Calculated properties

At the r2SCAN+rVV10 level, the etch step *GaF2 + *O + HF(g) + H2O(g) → *GaF2-F + *O-H + H2O(g) (HF splitting its H-F bond over GaF2 and O, with H2O as the proton's relay) on fluorinated β-Ga2O3(010) (2.9 nm⁻² terminal F, 8.7 nm⁻² bridging F) (at a site with one Ga that starts bonded to F at 1.75, F at 1.99, O at 1.87, O at 1.87 and O at 2.05 Å, 1.37 nm² cell) (remark: the surface is metastable, as it has a lower form) shows a Ga-F distance at the transition state (a bond that the reaction forms) of 1.83 Å, an O-H bond length at the saddle point, shorter of two new bonds of 1.00 Å, an O-H bond length at the saddle point, longer of two new bonds of 1.17 Å, a scissile F–H bond length in the transition structure of 1.57 Å and a scissile O–H bond length in the transition structure of 1.28 Å.